First-principles data

H3O⁺-mediated Si–N hydrolysis in the SiN_x cluster model Si(NH2)2F-NHSiH3 in aqueous acid, no further explicit waters, etchant at 1 mol/L, associative path by r2SCAN-D4/SMD//B3LYP-D4 (remark: this method missed its lab check; the change with temperature is unreliable; probably overstates the barrier, as another protonated group would leave first; a lower path may exist; with so few waters the separated reactants lie too high, so the etchant seems too reactive; ωB97M-V's Si-N barriers are far below those from measured etch rates) => log10 of the Eyring rate per bond in s⁻¹ (80 °C, 1 mol/L of etchant) -5.1, log10 of the Eyring rate per bond in s⁻¹ (160 °C, 1 mol/L of etchant) -1.7
the gas-phase reaction GaCl3(NHMe2) → GaCl3 + HNMe2 by PBE0-D3(BJ) => Ga-N distance to the leaving ligand in the reactant 2.049 Å, total Wiberg-Mayer bond order to the leaving ligand 0.45, relaxed force constant of the bond that breaks 136 N/m, Bader charge on the leaving ligand in the reactant 0.17 e, electronic dissociation energy to unrelaxed fragments 201 kJ/mol
missing oxygen atom near the interface of o-Hf0.5Zr0.5O2(100) on a-SiO2, 5.0 Å into the amorphous SiO2 from interface 1, total charge +1, reaction: Si-H-Si → Si-Si + H on a nearby anion by r2SCAN + transition-state theory with a kT/h prefactor (remark: one path at one site in one model; the end differs between HSE06 and r2SCAN; not checked against measurements) => log10 of the zero-point-corrected reverse rate per second (at 125 °C) 10.8, log10 of the zero-point-corrected reverse rate per second (at 400 °C) 11.9
amorphous In-Ga-Zn oxide (In:Ga:Zn = 5:1:3), O atom (bonded to 2 In and 2 Zn; 3.59 Å from the defect) at an O vacancy holding one H (charge +1; as H on metal; the missing O was bonded to 3 In and 1 Zn; nearest metals In at 2.0 Å, In at 2.4 Å, In at 2.5 Å, Zn at 2.9 Å and In at 3.4 Å) by r2SCAN (remark: not checked against measurements; a learned potential made the glass; the structure isn't a minimum in HSE06; without the cell's charged background, about 0.2 eV higher per unit of positive charge; with the core hole its sign may differ) => initial-state O 1s binding-energy shift (relative to its element's mean in the defect-free film) -0.60 eV, initial-state O 1s binding-energy shift (relative to the same atom without the defect) -0.28 eV
aqueous cleavage of the Si-O bond of C6H18O3Si3 (SMILES C[Si]1(C)O[Si](C)(C)[O:2][Si:1](C)(C)O1, between its mapped atoms) by OH⁻, 3 extra explicit H2O, [etchant] = 1 M, associative pathway by ωB97M-V/SMD//B3LYP-D4 (remark: this method missed its lab check) => gas-phase electronic part of the Gibbs energy barrier at 25 °C -60.1 kJ/mol, continuum solvation part of the Gibbs energy barrier at 25 °C 56.4 kJ/mol, zero-point part of the Gibbs energy barrier at 25 °C 10.3 kJ/mol, thermal enthalpy part of the Gibbs energy barrier at 25 °C -2.2 kJ/mol, entropic (-TΔS) part of the Gibbs energy barrier at 25 °C 60.4 kJ/mol
CF2C(O)CHC(CF3)(O)O on Cu(111) by rev-vdW-DF2 => shortest bond from adsorbate O to surface Cu 1.99 Å, shortest bond from adsorbate C to surface Cu 2.02 Å, longest O-C bond length within the adsorbate 1.44 Å, longest C-C bond length within the adsorbate 1.56 Å, longest C-F bond length within the adsorbate 1.38 Å
O vacancy with two H inside, in amorphous GaZnO (cation ratio Ga:Zn = 1:2), averaged across sites by HISS + transition-state theory with r2SCAN prefactors (remark: a learned potential made the glass; not checked against measurements) => log10 of the lowest-barrier hop's rate per second (charge 0, from two H on metals to one H on metal and a hydroxyl, at 100 °C) -9.3, log10 of the lowest-barrier hop's rate per second (charge 0, from two H on metals to one H on metal and a hydroxyl, at 250 °C) -2.9, log10 of the lowest-barrier hop's rate per second (charge 0, from two H on metals to one H on metal and a hydroxyl, at 400 °C) 0.6
freestanding ZrO2 membrane with (-101) faces and 8 cation layers, derived from the monoclinic P21/c polymorph, 3 HCl adsorbed on each surface per 35 Å² cell by r2SCAN+rVV10 (remark: not checked against measurements) => effective coordination number in cation layer 1 (counted from the surface, mean of both faces) 6.5, effective coordination number in cation layer 2 (counted from the surface, mean of both faces) 6.5, effective coordination number in cation layer 3 (counted from the surface, mean of both faces) 6.6, effective coordination number in cation layer 4 (counted from the surface, mean of both faces) 6.6
gaseous TiCl2(NH2)2, name: diamidodichlorotitanium by B2GP-PLYP-D3(BJ)//ωB97X-D3(BJ) (remark: not checked against measurements) => vertical ionization energy 9.85 eV, vertical electron affinity 0.69 eV, adiabatic electron affinity 1.43 eV, anion vertical detachment energy 1.84 eV
initially bare Si(100), with buckled dimers (p(2×2)), after adding 10.2 Cl per nm², one impact of a neutral 25 eV Ar atom, incident along the normal, aimed at a point 0.1 Å from the highest Si atom, on a line that passes 1.85 Å from Cl 1.0 Å above the top and 0.10 Å from Si at the top, slab at 0 K by PBEsol on r2SCAN geometries (remark: not checked against measurements; one trajectory, not a mean) => lasting energy change (of the relaxed slab and whatever left it, at rest, over the untouched slab and the free projectile) 1.53 eV
gaseous GaMe2(tBu), name: (tert-butyl)dimethylgallium by ωB97M-V without VV10//ωB97X-D3(BJ) (remark: not checked against measurements) => mean static electronic polarizability 15.8 Å³
Os (space group P63/mmc), free-standing 1.9 nm thick (10-10) film, 16 atomic layers, both faces Os-terminated and cut 0.79 Å above the next layer, 300 K, current along [1-210] by PBEsol + non-self-consistent spin-orbit coupling on rescaled r2SCAN geometries (remark: not checked against measurements; functionals differ widely on its moments) => ballistic conductance per width (Fermi level shifted by -0.2 eV) 25.8 G₀/nm, ballistic conductance per width (Fermi level shifted by -0.1 eV) 25.9 G₀/nm, ballistic conductance per width (Fermi level shifted by +0.1 eV) 27.2 G₀/nm, ballistic conductance per width (Fermi level shifted by +0.2 eV) 27.8 G₀/nm
gas-phase ion-pair formation e⁻ + In(allyl)2 → In(allyl)⁺ + allyl⁻ + e⁻ by CCSD(T)//ωB97X-D3(BJ) (remark: not checked against measurements) => thermochemical threshold energy at 0 K 6.78 eV
MnP-type NiSi, substitutional niobium impurity at the nickel site next to a nickel-site vacancy, in the most stable geometry along its diffusion pathway by r2SCAN (remark: a rival form or path lies close; not checked against measurements) => lowest principal value of the elastic dipole (positive if it expands the crystal) 3.3 eV, middle principal value of the elastic dipole (positive if it expands the crystal) 6.5 eV, highest principal value of the elastic dipole (positive if it expands the crystal) 11.3 eV
the gas-phase dissociative electron attachment e⁻ + CrO2F → CrOF + O⁻ by r2SCAN-D4//ωB97X-D3(BJ) (remark: not checked against measurements) => thermochemical threshold energy at 0 K 3.65 eV
transition state of the gas-phase silylation Ru(CH3)Cp(CO)2 + SiH4 → Ru(SiH3)(CH3)(CO)2 + CpH, reaction path with spin multiplicity 1 by ωB97X-D3(BJ) => Ru-C distance (breaking bond) 2.27 Å, Ru-C Mayer bond order (breaking bond) 1.17, H-Si distance (breaking bond) 2.39 Å, H-Si Mayer bond order (breaking bond) 0.07, Ru-Si distance (forming bond) 2.37 Å, Ru-Si Mayer bond order (forming bond) 0.90
hexagonal wurtzite Al0.75Sc0.25N with a cation-site Mg fraction of 2.08% and an anion-site O fraction of 2.08%, single-domain, fully relaxed Al35Sc12MgN47O supercell, one special quasi-random structure by PBEsol (remark: the same calculation in r2SCAN+rVV10 missed its lab check) => piezoelectric constant d33 19.6 pm/V, piezoelectric constant d31 -7.3 pm/V, piezoelectric constant d15 -3.1 pm/V, piezoelectric constant d33,f of a clamped film (along c) 11.10 pm/V
hydroxylated cubic bixbyite In2O3(111) (3.4 bridging OH/nm²), surface In atom (bonded to 5 O, and to S of the adsorbate; 1.4 Å below the adsorbate-free surface's top heavy atom; one of 2 alike) beside the adsorbed product of the step OH* + EtSH → SEt* + H2O, at a coverage of 0.56/nm² by HSE06 ΔSCF on r2SCAN+rVV10 geometries (remark: its lab check passed, but had no case like this; the product may have lower forms) => core-level In 3d5/2 binding-energy shift (relative to the substrate's own line) 0.13 eV
RhSi (space group P213), Si on Rh's site by r2SCAN => relaxation volume (128-site supercell) 4.5 Å³, Bader charge of the antisite Si atom 0.42 e
methylated amorphous SiO2 (a model of SiOCH), with 2.8 Si-CH3 and 1.4 OH per nm², reaction O-H* + MoOF4 → O-MoF4(OH)*, 1.45 nm² cell, gas at 10 Pa by transition-state theory on r2SCAN+rVV10 (remark: this method missed its lab check on sticking probabilities; a higher saddle may lie on the way; an unconfirmed saddle; one patch of a glass that a learned potential made; the slab may have a lower form; with estimated vibrations) => log10 of the prefactor of the reaction from the adsorbed state in s⁻¹ (250 °C) 12.4, log10 of the rate constant of the reaction from the adsorbed state in s⁻¹ (250 °C) -0.8
wz-AlN with a cation-site La concentration of 33.3%, film orientation (0001), +2% biaxial strain, Al32La16N48 simulation cell, one quasi-random structure by LDA (remark: the same calculation in r2SCAN+rVV10 missed its lab check) => optical permittivity perpendicular to c 6.63, optical permittivity along c 6.55
a-InGaZnO4 obtained at a quenching rate of 3 K ps⁻¹, O atom (bonded to 2 In and 1 Ga; 3.00 Å from the defect) at an O vacancy holding one H (charge +1; as H on metal; the missing O was bonded to 1 In and 2 Ga; nearest metals Ga at 1.5 Å, Ga at 2.0 Å, In at 2.5 Å, In at 3.2 Å and Ga at 3.6 Å) by r2SCAN (remark: not checked against measurements; a learned potential made the glass; includes a lasting rearrangement of the glass; without the cell's charged background, about 0.2 eV higher per unit of positive charge; with the core hole its sign may differ) => initial-state O 1s binding-energy shift (relative to its element's mean in the defect-free film) 0.02 eV, initial-state O 1s binding-energy shift (relative to the same atom without the defect) 0.20 eV
In-Ga-Zn oxide (amorphous, 1:3:2 metal atomic ratio), Ga atom (bonded to 4 O at 1.81 to 1.95 Å), pristine, quenched model 3 by HSE06 on r2SCAN geometries (remark: such values missed their lab check; a learned potential made the glass) => quadrupole coupling C_Q of ⁷¹Ga -29.6 MHz
reaction NbO(NH2)3(g) + e⁻ → NbO(NH2)2(g) + NH2⁺(g) + 2e⁻ by r2SCAN-D4//ωB97X-D3(BJ) (remark: not checked against measurements; a structure keeps a stray imaginary mode) => thermochemical threshold energy at 0 K 14.98 eV